First-principles data

corundum (alumina), N at an interstitial site, charge +2, spin 1/2, about C1 symmetry, nucleus: O with 4 Al at 1.87 to 2.00 Å, 2.32 Å from the atom with the most spin by hybrid DFT (HSE06) (remark: a lower, rearranged state exists) → integrated p spin density inside the atomic PAW sphere 0.042 electrons
α-quartz silica, vacancy–C complex (V_Si–C_Si), charge -3, spin 1/2, about C1 symmetry, nucleus: O with 1 Si at 1.60 Å, with the most spin by hybrid DFT (HSE06) (remark: HSE06, which gave the structure, may spread the hole too far) → integrated p spin density inside the atomic PAW sphere 0.497 electrons
HfO2 (Pca21), Si on Hf's site, charge -1, spin 1/2, about C1 symmetry, nucleus: O with 3 Hf at 2.06 to 2.12 Å, 2.79 Å from the atom with the most spin by hybrid DFT (HSE06) (remark: the electron may be partly the host's own) → integrated p spin density inside the atomic PAW sphere 0.015 electrons